Simulation summary

When YCu2Sb2O4Se2 (space group I4/mmm, tetragonal) is calculated with r2SCAN+rVV10, the average Bader charge of Y is 2.27 e, the average Bader charge of Cu is 0.41 e, the average Bader charge of Sb is 1.87 e, the average Bader charge of O is -1.36 e and the average Bader charge of Se is -0.70 e.
When Zr3Co8Al (space group R3m, rhombohedral) is calculated with r2SCAN, the average Bader charge of Zr is 1.45 e, the average Bader charge of Co is -0.65 e and the average Bader charge of Al is 0.84 e.
We ran r2SCAN on BaLa5Zn6 (space group Cmmm, orthorhombic) and found that its average Bader charge of Ba is 0.97 e, its average Bader charge of La is 1.14 e and its average Bader charge of Zn is -1.11 e.
We ran r2SCAN on Pd7ZnSb2As2 (space group I4/mmm, tetragonal) and found that its average Bader charge of Pd is -0.25 e, its average Bader charge of Zn is 0.56 e, its average Bader charge of Sb is 0.42 e and its average Bader charge of As is 0.17 e.
We ran r2SCAN+rVV10 on C16H6Cl14Si2 (space group P-1, triclinic) and found that its average Bader charge of Si is 2.95 e, its average Bader charge of C is -0.01 e, its average Bader charge of H is 0.06 e and its average Bader charge of Cl is -0.43 e.
We ran r2SCAN on YRh3Ga2 (space group P6/mmm, hexagonal) and found that its average Bader charge of Y is 1.83 e, its average Bader charge of Rh is -0.83 e and its average Bader charge of Ga is 0.32 e.
When CaAg7Zn5 (space group Imm2, orthorhombic) is calculated with r2SCAN, the average Bader charge of Ca is 1.43 e, the average Bader charge of Ag is -0.28 e and the average Bader charge of Zn is 0.10 e.
We ran r2SCAN on olivine-type sodium tetrachlorozincate and found that its average Bader charge of Na is 0.89 e, its average Bader charge of Zn is 1.17 e and its average Bader charge of Cl is -0.74 e.